Compound  Space group  Case  Method  Remark  Result  observed
MnPtTeSe  Pmma  1 + 1 superlattice  GGA-PBE  not the ground state; doubtful: it includes the strain energy of another functional's geometry  E_f -0.15 eV per atom  -
SeTeW  -  2D form, bilayer, 0° twist, Te at the hollow site  r²SCAN  doubtful  VBM depth below vacuum 5.47 eV  -
AlIr2MgY2  No. 51  superlattice, 1/1 stacking  GGA-PBE  -  V/N 19.2 Å^3/atom  -
Sb2Se2Te  -  2D form  HSE  doubtful  CBM depth below vacuum 4.06 eV  -
NiPt2  No. 225  -  GGA-PBEsol  -  E_f 0.28 eV per atom  -
CuFe2Ni4Pt  No. 10  superlattice, 2/2 stacking  RPBE  -  magnetic moment 1.09 Bohr magnetons per atom  -
BiInSeTe2  -  2D form  PBE+D3(BJ)  -  a-axis lattice constant 4.218 angstrom; average nearest-neighbor distance ⟨dNN⟩ 2.958 angstrom; distance between the outermost atomic planes 6.949 angstrom  -
CdSSeZn  No. 160  -  GGA-PBEsol  -  volumetric mass density 5.102 g cm⁻³; average nearest-neighbor distance ⟨dNN⟩ 2.441 angstrom; a-axis lattice constant 4.020 angstrom; cell length c 20.15 angstrom; average distance between S and its 4 nearest neighbours 2.436 angstrom  -
GeSe2  -  sheet, two layers, parallel, Se over a deeper Se  r²SCAN+D3(BJ)  doubtful: so small a gap may close between the k-points  calculated band gap Eg 0.06 eV  -
CuNiPt  No. 156  -  EAM (force field)  -  V/N 12.2 Å^3/atom  -
As2LiNaSe4  No. 8  superlattice, 1/1 stacking  PET-OMAD-S (machine-learned potential)  -  V/N 22.4 Å^3/atom  -
AsSbSe2Te  -  2D form  HSE03  doubtful  VBM depth below vacuum 5.67 eV  -
Al2AsP  No. 115  -  GW (G0W0 from PBE)  -  calculated band gap Eg 1.94 eV  -
CoFeNi  No. 25  superlattice, 1/1 stacking  GGA-PBE  -  volumetric mass density 8.619 g cm⁻³; average nearest-neighbor distance ⟨dNN⟩ 2.466 angstrom; a-axis lattice constant 2.468 angstrom; b lattice parameter 12.32 angstrom; cell length c 4.398 angstrom; average distance between Co and its 12 nearest neighbours 2.504 angstrom  -
ZrSnSe2S2  Pm  1 + 1 superlattice  r²SCAN+rVV10  doubtful: it includes the strain energy of another functional's geometry  E_f -1.05 eV per atom  -
AgAsAuNa  No. 12  superlattice, 2/2 stacking  PET-OMAD-S (machine-learned potential)  doubtful: it relaxed to a cell whose proportions differ from the given one's by over 8%  E_f -0.15 eV per atom  -
PdPtSi2  No. 11  superlattice, 1/1 stacking  PET-MAD-S 1.6 (machine-learned potential)  -  E_f -0.62 eV per atom  -
HSi3  -  2D form, bilayer, 0° twist, H atop Si  PBE0@PBE  -  VBM depth below vacuum 5.30 eV  -
MoTe2  -  2D form, two monolayers in the same orientation, tellurium above tellurium  vdW-DF-cx  -  VBM depth below vacuum 4.98 eV  -
BiSbTe3  -  2D form  HSE06@PBE  doubtful  VBM depth below vacuum 5.30 eV  -
fluorite-type Cl2Sr  -  -  GW (G0W0 from PBE)  -  calculated band gap Eg 7.58 eV  band gap = 7.5 eV
MoSe2  -  2D form, bilayer, 0° twist, Se atop Mo  HSE06@PBE  -  calculated band gap Eg 1.59 eV  -
Al8BaSr  No. 129  superlattice, 2/2 stacking  PET-OMAD-S (machine-learned potential)  -  V/N 22.3 Å^3/atom  -
C3N3Nb5Ta  No. 157  superlattice, 1/1 stacking  SevenNet-0 (machine-learned potential)  -  E_f -0.77 eV per atom  -